Simulation summary

the transition state of the gas-phase protolysis Ti(OH)Br3 + H2O → Ti(OH)2Br2 + HBr (singlet path) was studied in ωB97X-D3(BJ), where its Ti-Br distance (breaking bond) equals 3.01 Å, its Ti-Br Mayer bond order (breaking bond) equals 0.36, its H-O distance (breaking bond) equals 1.30 Å, its H-O Mayer bond order (breaking bond) equals 0.30, its Ti-O distance (forming bond) equals 1.90 Å and its Ti-O Mayer bond order (forming bond) equals 0.77.

Al_Y-N_O in cubic Y2O3 [Ia-3] (charge-state-specific ground-state geometry) was studied in HSE06 (remark: the supercell may bias an open shell's anisotropy; not checked against measurements), where its change in formation energy at a hydrostatic volume change of -1.5% (charge 0) equals -145 meV, its change in formation energy at a hydrostatic volume change of +1.5% (charge 0) equals 135 meV, its change in formation energy at -2% biaxial strain in the (001) plane in the most favourable orientation (charge 0) equals -296 meV, its change in formation energy at +2% biaxial strain in the (001) plane in the most favourable orientation (charge 0) equals 112 meV, its change in formation energy at -1% strain under uniaxial stress along [110] in the most favourable orientation (charge 0) equals -73 meV and its change in formation energy at +1% strain under uniaxial stress along [110] in the most favourable orientation (charge 0) equals 12 meV.

Within LAK on r²SCAN geometries, a Ga atom (bonded to 4 O at 1.80 to 1.91 Å) (the higher in coupling of 2 such) in amorphous In-Ga-Zn oxide (In:Ga:Zn = 2:3:1) (defect-free, quenched sample 4) (remark: such values missed their lab check; a learned potential made the glass) is found to have a quadrupole coupling C_Q of ⁷¹Ga of -11.7 MHz.

polar orthorhombic (Pca21) HfO2 with Ca on 6.25% of the cation sites and compensating vacancies on 3.12% of the O sites ((001) film at -2% biaxial strain, one quasi-random Hf30Ca2O62 cell, uniform polarization reversal with oxygen crossing the cation planes, through Pbcm) was studied in r²SCAN+rVV10 (remark: this method missed its lab check; real films switch at far lower fields), where its intrinsic coercive field from the path's steepest slope (forward) equals 21.3 MV/cm and its intrinsic coercive field from the path's steepest slope (backward) equals 21.4 MV/cm.

the gas-phase oxidative addition RhCl(CO)2 + GeH4 → RhH(GeH3)Cl(CO)2 was studied in ωB97M-V//ωB97X-D3(BJ), where its Eckart tunneling factor at the highest transition state (100 °C) equals 1, its Eckart tunneling factor at the highest transition state (200 °C) equals 1, its Eckart tunneling factor at the highest transition state (300 °C) equals 1 and its Eckart tunneling factor at the highest transition state (400 °C) equals 1.

C bound to the Si vacancy in WSi2 [I4/mmm] (C with 1 Si and 4 W neighbors) was studied in r2SCAN (remark: not checked against measurements), where its binding energy of interstitial C to the vacancy (positive if they attract, without zero-point energy) equals 2.92 eV and its binding energy of interstitial C to the vacancy (positive if they attract, with zero-point energy) equals 2.98 eV.

Within r²SCAN+rVV10, wurtzite GaN co-doped with Sr (8.33% of cation sites) and Zr (8.33% of cation sites) (zero stress, one Ga40Sr4Zr4N48 special quasirandom structure (SQS)) is found to have a density of 5.895 g/cm³, an effective polar phonon frequency (perpendicular to c) of 505 cm-1 and an effective polar phonon frequency (along c) of 464 cm-1.

the gas-phase abstraction Pt(CH3)3Cp + CH3 → Pt(CH2)(CH3)2Cp + CH4 was studied in PBE0-D3(BJ)//ωB97X-D3(BJ) (remark: the same calculation in ωB97M-V missed its lab check on transition metals' reaction enthalpies), where its reaction enthalpy at 298 K equals -23.6 kJ/mol.